First-principles data

| crystal | theory | E_rel (start = 0) [eV] |
|---|---|---|
| Si: the Si(001) surface with 2 P and 4 H added, structure 15ad6c | PBEsol | -3.93 |